Calculated properties

MACE-MPA-0+D3(BJ) (machine-learned potential) run on Al4YLa3O12 (space group Im-3m) finished: V/N = 11 Å3/atom
PBE run on ordered Si0.5Sn0.5 (space group P6_3mc) finished: V/N = 28 Å3/atom
PBE run on CdCo2Si (space group P4/mmm) finished: V/N = 13 Å3/atom
MACE-MPA-0 (machine-learned potential) run on Al3CoRhRu (space group Amm2) finished: V/N = 13 Å3/atom